Computed values

[r2SCAN with HSE06 band edges] half-Heusler ScPtSb [F-43m], O on Sb's site: 300 K emission peak width (FWHM) for capture of a CBM electron by the -1 charge state = 0.19 eV
[r2SCAN with HSE06 band edges] chalcopyrite BeSnP2, antisite Sn on the P sublattice: emission linewidth at 300 K for hole capture by the -1 charge state = 0.25 eV
[r2SCAN with HSE06 band edges] Sr2P2S6 [P2_1/c], substitutional Br impurity at the S site, 4e Wyckoff site, (x, y, z) = (0.36, 0.5, 0.26): 300 K emission peak width (FWHM) for capture of a CBM electron by the +1 charge state = 0.61 eV
[DD-RSH-CAM] β-Ga2O3, substitutional Mg impurity at the Ga site, 4i site at (0.34, 0, 0.19) (remark: further charges may be stable): 300 K emission peak width (FWHM) for capture of a CBM electron by the 0 charge state = 0.76 eV